LDA gives a neutral Al vacancy (site 3 of 6) in GaAl6PAs6 (space group R3m) (42-atom cell, from the pure elements) (remark: doubtful: it includes the strain energy of another functional's geometry) a formation energy of 4.30 eV.

rev-vdW-DF2 predicts that substitutional aluminum (Al_Sn) in alpha-Sn (3.12% Al) (remark: doubtful) has a density of states within about 0.4 eV of the Fermi level of 0.159 states/eV per atom.

r2SCAN+D3(BJ) predicts that a 2D slab of NbSn2S4Se2 (space group C2/m, monoclinic) (2 layers) has a calculated band gap of 0.00 eV.

PBEsol predicts that tin on the antimony site (Sn_Sb) in Ba3Sb2P (space group P-62m, hexagonal) (8.33% Sn) (remark: doubtful: the moment doesn't fit the electron count, so bands are partly filled on this k-mesh) has a net spin moment of the cell of 0.504 μB and a largest spin moment on one atom of 0.114 μB.

PBEsol gives Cu6HfZr2As6 (space group P-31m, trigonal) a density of states within about 0.4 eV of the Fermi level of 0.211 states/eV per atom and an energy of mixing from Cu2HfAs2 and Cu2ZrAs2 in the P-3m1 structure of 0.247 meV/atom.

PBEsol predicts that a neutral silver vacancy (V_Ag) (7-fold site) in BaAg8Te6 (space group R-3, rhombohedral) (30-atom cell) has a density of states within about 0.4 eV of the Fermi level of 0.540 states/eV per atom.

PBEsol gives SrFe2OS2 (space group Pmmn) (remark: not the ground state) a formation energy of -1.18 eV per atom.

PBEsol predicts that a neutral germanium vacancy (V_Ge) in SrMg2PtGe (space group I4mm, tetragonal) (25-atom cell) has a density of states within about 0.4 eV of the Fermi level of 0.424 states/eV per atom.

r2SCAN predicts that Se substituting for Ru in FeSi-type RuSi (space group P213) (1 in 16) has a lattice constant a of 4.727 Å, a mean distance from the doped site to its 13 nearest neighbours of 2.779 Å and a change in volume per atom of 1.350 %.

optB88-vdW predicts that the neutral germanium self-interstitial (Ge_i) in Cd4Sn5GeO16 (space group P-1, triclinic) (26-atom cell, from the pure elements) (remark: doubtful: it includes the strain energy of another functional's geometry) has a formation energy of 0.43 eV.

r2SCAN+rVV10 gives a 2D slab of MnS2 (space group P63mc, hexagonal) (1 layer) an ionization potential of 5.96 eV.

SOGGA gives Bi substituting for Sn (site 1 of 4) in Sn2Ge3 (space group Cm) (1 in 12) (remark: doubtful: it includes the strain energy of another functional's geometry) a substitution energy of 0.87 eV.

SevenNet-0 (machine-learned potential) gives the Li2PbGeS3Se(010) surface (space group Cm, monoclinic) (9.2 Å film) a surface energy of 0.25 J/m².

r2SCAN+SOC gives Cd substituting for Pd in SrPd2GeP (space group I4mm) (1 in 10) (remark: doubtful: it includes the strain energy of another functional's geometry) a substitution energy of 0.99 eV.

r2SCAN+SOC predicts that Sc2RuAl3 (space group P63/mmc, hexagonal) (remark: doubtful: it includes the strain energy of another functional's geometry) has a formation energy of -0.71 eV per atom.

AM05+U gives niobium on the vanadium site (Nb_V) in spinel Mg2VO4 (1 in 4) a density of states within about 0.4 eV of the Fermi level of 0.269 states/eV per atom, a spin polarisation near the Fermi level of 100 %, a net spin moment of the cell of 4 μB and a largest spin moment on one atom of 1.404 μB.